Simulation summary

At the PBEsol level, VGe3 in Pm-3n shows an average DOS within approximately ±0.4 eV of the Fermi level of 0.644 states/eV per atom, a spin polarization near the Fermi level of -19.43 % and a highest spin magnetic moment among all atomic sites of 1.387 μB.
According to optB86b-vdW, Sb_Si (site 2 of 2) in V6Ni16Si7 in Fm-3m (1-in-7 replacement) has an average DOS within approximately ±0.4 eV of the Fermi level of 0.956 states/eV per atom, a spin polarization near the Fermi level of 15.61 %, a total spin magnetic moment of the cell of 8.362 μB and a highest spin magnetic moment among all atomic sites of 1.043 μB.
At the LDA level, ordered Ta0.5Nb0.5N in Pm shows an average DOS within approximately ±0.4 eV of the Fermi level of 0.134 states/eV per atom.
According to PBE, N_i[0] in PdPtTe2 in P-3m1 (periodic cell with 36 atoms) has an average DOS within approximately ±0.4 eV of the Fermi level of 0.515 states/eV per atom.
At the r2SCAN+rVV10 level, H_i[0] in ordered Ta0.5Nb0.5Co3 in P-6m2 (periodic cell with 24 atoms) shows an average DOS within approximately ±0.4 eV of the Fermi level of 0.805 states/eV per atom.
According to PBEsol, V_Si[0] (site 1 of 2) in PtPdSi2 in P2_1/m (periodic cell with 32 atoms) has an average DOS within approximately ±0.4 eV of the Fermi level of 0.231 states/eV per atom.
At the PBEsol level, Nb_W in WMo2 in I4/mmm (1-in-9 replacement) shows an average DOS within approximately ±0.4 eV of the Fermi level of 0.577 states/eV per atom.
At the PBEsol level, V_Al[0] (next to 8 Al and 4 Ta) in TiWTa4Al18 in Cmmm (periodic cell with 48 atoms) shows an average DOS within approximately ±0.4 eV of the Fermi level of 0.281 states/eV per atom.